Simulation summary

When the reaction Si-Si + HBr → Si-Br + H-Si of one molecule with one Si-Si bond in a-Si:H supercell of composition H12Si108 (hydrogen atomic fraction 10%) (one Si–Si bond (2.43 Å) chosen for a low-lying TS, with 4 Si around the attacked atom and 4 Si around the leaving atom, whose other bonds lie at 94°, 104° and 126° to it) is calculated with transition-state theory on r2SCAN+rVV10 (remark: not checked against measurements; a learned potential made the glass; some cells of the glass have a lower form; may be several orders of magnitude too high; no tunnelling or back reaction), the log10 of the rate per bond in s⁻¹ (in equilibrium with the gas at 1 bar, 25 °C) is 7.1.